Simulation summary

Compound	Case	Theory	Remark	Result
gaseous BMeEt	name: ethyl(methyl)boron	binary-encounter-Bethe (BEB) theory on Hartree-Fock orbitals with an ωB97M-V threshold	not checked against measurements	8 eV total electron ionisation (EI) cross-section 0.171 Å²; 10 eV total electron ionisation (EI) cross-section 0.525 Å²; 12 eV total electron ionisation (EI) cross-section 0.819 Å²; 15 eV total electron ionisation (EI) cross-section 1.59 Å²; 20 eV total electron ionisation (EI) cross-section 4.00 Å²; 30 eV total electron ionisation (EI) cross-section 7.46 Å²
O interstitial at the asymmetric Σ27 (1 -4 1)/(-11 -4 5) grain boundary in fcc Cu (35.4° misorientation)	MLFF-screened site, rank 1 out of 91 counting from the most stable, areal solute concentration 1.23 atoms/nm²	r2SCAN	not checked against measurements	energy change on moving the solute from its most stable site in bulk Cu to this site (negative if bound) -1.31 eV
one additional Al atom in a low-density amorphous SiO2 network	q = 0, mean over supercells	PBEsol on r2SCAN geometries	not checked against measurements; the glass is a bond-switching model	E_m for migration 10 Å away from the lowest-energy site 1.95 eV
amorphous SiO2 surface with an OH density of 4.1 nm⁻²	bis(2,4-dimethylpentadienyl)ruthenium adsorbed, 1.45 nm² supercell	r2SCAN+rVV10	one patch of a glass that a learned potential made; the slab has a lower form	closest approach of the molecule's Ru to any surface H atom 2.83 Å; Bader net charge of the adsorbate 0.08 e
clean W(110)	reaction Hf(NMe2)4 → C8H23HfN4* + H* (by C-H scission; Hf(NMe2)4 = tetrakis(dimethylamido)hafnium) at a full inhibitor layer of methanethiol (bound by MeSH → CH3S* + ½ H2; 8.1 per nm²), less one molecule per cell,, 1.48 nm² supercell	r2SCAN+rVV10	not checked against measurements; an unconfirmed saddle; the reference layer relaxed to a lower form	ΔE‡ relative to the separated reactants 1.83 eV; E_a from the adsorbed state 2.65 eV; ΔE_TS = E_TS(with inhibitor) − E_TS(without inhibitor), best site on each surface 5.45 eV
an N dangling bond (backed by two Si) near the interface of Si3N4 on the polar faces of GaN	2.4 Å into the amorphous Si3N4 from interface 2, the N face, (000-1), of GaN against Si3N4, total charge 0, reaction: N-H + H′2 → N-H′ + HH′	RPBE	one path at one site in one model; an end point may not be fully relaxed; more than one step, with one saddle converged; the path dips below its start; not checked against measurements	forward reaction barrier 1.11 eV
beta-silicon nitride	B_Si–C_N, charge -1, spin 1/2, on the N site with 3 Si at a mean 1.73 Å, about Cs symmetry, nucleus: Si with 3 N at 1.74 to 1.76 Å and 1 C at 1.82 Å, 1.82 Å from the atom with the most spin, mean of 2 alike	DD-PBE0 on HSE06 geometries	-	integrated spin magnetization in the atom's Voronoi volume 0.027 electrons
Si(111) with one Cl on each top Si atom	etch step Cl2(g) → Cl (held as an anion, near the surface but with no covalent bond to it) + Cl (on its neighbour Si and a further Si), with the surface's Si-Si parted (the first reaction of Cl2 near the Si-Si back bond of (*Si)3SiCl), 1.15 nm² surface cell	HSE06-D3(BJ)//r2SCAN+rVV10 with a CCSD(T) cluster correction	not checked against measurements	initial-state adsorption energy E_ads (negative values indicate binding) -0.14 eV; reaction energy referenced to the separated reactants 1.70 eV
amorphous In-Ga-Zn oxide (In:Ga:Zn = 3:1:2)	Ga atom (bonded to 4 O; 2.97 Å from the defect) at interstitial H (charge +1; as a hydroxyl; nearest metals Zn at 2.4 Å, In at 2.5 Å, In at 2.7 Å, Ga at 3.0 Å and In at 3.0 Å)	HSE06 on r2SCAN geometries	such values missed their lab check; a learned potential made the glass	NQCC C_Q for Ga-71 -8.8 MHz
O vacancy close to the GaN(0001)/Al2O3 interface	4.8 Å into the amorphous Al2O3 from interface 1, the Ga face, (0001), of GaN against Al2O3, total charge 0, reaction: the O vacancy + H2 → 2 H on its cations	RPBE + transition-state theory with a kT/h prefactor	one path at one site in one model; not checked against measurements	log10 of the ZPE-corrected forward rate constant in s⁻¹ at 125 °C -0.1; log10 of the ZPE-corrected forward rate constant in s⁻¹ at 400 °C 5.5; log10 k_r (s⁻¹, ZPE-corrected, T = 125 °C) -10.6; log10 k_r (s⁻¹, ZPE-corrected, T = 400 °C) -0.8
the gas-phase dissociation Ti(SiMe3)Cl3⁻ → Ti(SiMe3)Cl2 + Cl⁻	-	ωB97M-V//ωB97X-D3(BJ)	not checked against measurements	energy of dissociation at 0 K 3.21 eV
conversion of adsorbed CH3C(O)2CHC(CH)O and adsorbed oxygen into adsorbed CH3C(O)2CHC(C)O and adsorbed OH on Mo(110)	-	RPBE//rev-vdW-DF2	not checked against measurements	energy change of the surface reaction, each species adsorbed on its own 0.83 eV
gas-phase reaction TeH(NCO) → TeH + NCO	-	a collision-limit estimate on ωB97M(2)//PBE0-D3(BJ)	not checked against measurements; spin-orbit coupling is treated only roughly	log10 of the upper limit to the high-pressure-limit rate constant (s⁻¹) at 200 °C -10.0; log10 of the upper limit to the high-pressure-limit rate constant (s⁻¹) at 300 °C -5.3; log10 of the upper limit to the high-pressure-limit rate constant (s⁻¹) at 400 °C -2.0
bare Ru(0001)	surface Ru atom (bonded to H and 9 Ru; level with the adsorbate-free surface's top heavy atom) beside reacted Ta(NMe2)5 (split into C8H24N4Ta (on Ru) and C2H6N (on Ru)), coverage 0.99 per nm²	r2SCAN ΔSCF on r2SCAN+rVV10 geometries	its lab check passed, but had no case like this; other products may be lower	binding energy of the Ru 3d5/2 photoemission line (zero at the Fermi level, calibrated using one measured line) 279.69 eV; Ru 3d5/2 relative binding energy (substrate line set to zero) -0.31 eV; Ru 3d5/2 initial-state shift vs. the substrate line -0.27 eV; final-state relaxation term in BE(Ru 3d5/2) − BE(substrate Ru 3d5/2) -0.04 eV
Ti(CH3)2Cp2 adsorbed on Si-terminated C54-TiSi2(111) precovered with 8.8 Si per nm²	surface cell area 1.82 nm²	r2SCAN+rVV10//rev-vdW-DF2	the same calculation in rev-vdW-DF2 missed its lab check on clean surfaces; a pose with a barely broken bond is lower; an adsorbed state may be short-lived; the search may have missed a lower arrangement of the layer	adsorption energy ΔE_ads (exothermic negative) -0.69 eV; adsorption energy relative to that on the clean surface (positive = destabilized) 0.02 eV
gas-phase reaction CH3CH2OH + Si(O)(OSiH3)2 → Si(OH)(OSiH3)2(OCH2CH3)	second reactant: a molecular model of a silanone, which is an Si=O; surface modeled: silica	collision theory for hard spheres 5 Å across	not checked against measurements; no saddle was found, and the real rate may be far lower	upper bound on log10 k_HPL at 100 °C (k in cm³/molecule/s) -9.4; upper bound on log10 k_HPL at 200 °C (k in cm³/molecule/s) -9.4; upper bound on log10 k_HPL at 300 °C (k in cm³/molecule/s) -9.3; upper bound on log10 k_HPL at 400 °C (k in cm³/molecule/s) -9.3